{"formula": "Hf2PtS6", "sg": "P-3m1", "xc": "HSE06+D3(BJ)", "calculated direct band gap [eV]": 2.053}
{"formula": "InGa3Al2Sb6", "sg": "P3m1", "xc": "DFT (PBEsol)", "remark": "without LO-TO splitting", "highest phonon wavenumber at q = 0 (without LO–TO splitting) [1/cm]": 317}
{"formula": "ordered In0.5Al0.5N", "sg": "Pmn2_1", "case": "-1.6% [010] uniaxial strain", "xc": "PBEsol on HSE06 bands with spin–orbit coupling", "orientation-averaged electron mobility at 300 K [cm²/Vs]": 678.5, "electron mobility parallel to the applied stress at 300 K [cm²/Vs]": 785.9, "mean transverse electron mobility (⊥ to the loading axis, 300 K) [cm²/Vs]": 624.9, "orientation-averaged mobility of holes at 300 K [cm²/Vs]": 46.40, "hole mobility along the stress direction at 300 K [cm²/Vs]": 12.99, "average hole mobility perpendicular to the stress at 300 K [cm²/Vs]": 63.11}
{"formula": "MoSnPtS6", "sg": "Cm", "xc": "rVV10", "average DOS within approximately ±0.2 eV of the Fermi level [states/eV per atom]": 0.407, "shear modulus (VRH average) [GPa]": 21.51, "Hill Young's modulus E_H [GPa]": 54.67, "Poisson's ratio (Voigt–Reuss–Hill average)": 0.271}